compound  system  theory  remark  result
MoH2(EtCp)2 adsorbed on Mo(110) precovered with 9.1 CO per nm²  1.75 nm² cell  rev-vdW-DF2  this method missed its lab check on clean surfaces; an adsorbate's ring lies on the surface, and has nearly left its metal; an adsorbed state may be short-lived  adsorption energy (negative if bound) -3.19 eV
ruthenium acetylacetonate Ru(acac)3 on ruthenium (0001) precovered with silicon at 15.7 atoms/nm²  1.59 nm² cell, acac: acetylacetonate  RPBE//rev-vdW-DF2  the same calculation in rev-vdW-DF2 missed its lab check on clean surfaces; the search may have missed a lower arrangement of the layer  adsorption energy (negative if bound) 0.72 eV; change in adsorption energy from the clean surface (positive if weaker) -0.33 eV